Crystal  Symmetry  Theory  Unscreened Drude plasma frequency ħω_p [eV]  Lowest bare plasma energy over all polarisations [eV]  ħω of the lowest plasmon [eV]  Localized surface plasmon resonance quality factor −ε1/ε2 at 633 nm  Fraction of incident sunlight absorbed by an opaque specimen [%]  Visible light transmittance of a 10 nm film [%]
LaRh2Y  P4/mmm, #123  r2SCAN  3.92  3.45  10.82  0.19  42  32